{"formula": "KCdSbBr3Cl3", "sg": "P1", "xc": "SCAN+rVV10", "remark": "doubtful: it includes the strain energy of another functional's geometry", "energy of mixing from KCdSbCl6 and KCdSbBr6 in the P312 structure [meV/atom]": -2.105}